Simulation summary

Within DFT-PBE, monoclinic Ta2LaYO8 [C2] is found to have a directionally averaged hole effective mass (harmonic mean) of 2.012 m_0.

Ge5Si [Imm2] was studied in DFT-PBEsol, where its directionally averaged hole effective mass (harmonic mean) equals 0.061 m_0.

Within GFN1-xTB (tight binding), monoclinic W4SeS7 [Cm] (-3.6% biaxial strain in the (100) plane, other dimensions held) (remark: doubtful) is found to have a directionally averaged hole effective mass (harmonic mean) of 2.588 m_0.

Within DFT (LDA), K2Se3 [Cmc21] (-2% biaxial strain in the (010) plane) (remark: doubtful) is found to have a directionally averaged hole effective mass (harmonic mean) of 0.515 m_0.

hexagonal CaSrO2 [P-6m2] (+2% uniaxial strain along [1-100]) was studied in PBE+D3, where its directionally averaged hole effective mass (harmonic mean) equals 0.797 m_0, its E_strain equals 2.627 meV atom⁻¹ and its applied uniaxial stress (σ > 0 for tension) equals 2.690 GPa.

Within DFT-PBE, rhombohedral cadmium metastannate (CdSnO3) [R32] (at 5 GPa) is found to have a directionally averaged hole effective mass (harmonic mean) of 1.704 m_0.

Within AM05, cubic BiTlCs2Cl6 [Fm-3m] is found to have a directionally averaged hole effective mass (harmonic mean) of 0.217 m_0.

Within rev-vdW-DF2, SnGe2N4 [R3m] (remark: doubtful) is found to have a directionally averaged hole effective mass (harmonic mean) of 0.884 m_0.

half-Heusler HfPtGe [F-43m] was studied in DFT-PBEsol, where its directionally averaged hole effective mass (harmonic mean) equals 0.335 m_0, its GH equals 65.71 GPa, its Young's modulus (Voigt–Reuss–Hill average) equals 174.0 GPa, its elastic stiffness constant C11 equals 227.2 GPa and its elastic stiffness constant C12 equals 134.1 GPa.

Within DFT-PBE, Sr2MgWO6 [I4/m] (remark: doubtful) is found to have a directionally averaged hole effective mass (harmonic mean) of 1.944 m_0.

Within DFT-PBE, In3ScO6 [R3] (remark: doubtful) is found to have a directionally averaged hole effective mass (harmonic mean) of 1.984 m_0.

Within SCAN, rutile-type calcium chloride is found to have a directionally averaged hole effective mass (harmonic mean) of 2.067 m_0.

Within DFT-PBEsol, an atomically thin sheet of germanium monosulfide (GeS) (on the lattice of GeSe) is found to have a directionally averaged hole effective mass (harmonic mean) of 0.310 m_0.

Nowotny–Juza lithium zinc phosphide (+2% biaxial strain in the (001) plane) was studied in mBJ, where its directionally averaged hole effective mass (harmonic mean) equals 0.304 m_0.

rhombohedral CdCs2SeSO6 [R3m] (at 4.5 GPa) was studied in DFT (LDA), where its directionally averaged hole effective mass (harmonic mean) equals 1.954 m_0.

Within DFT (r2SCAN), orthorhombic GeSi3O8 [Cmmm] is found to have a directionally averaged hole effective mass (harmonic mean) of 1.267 m_0.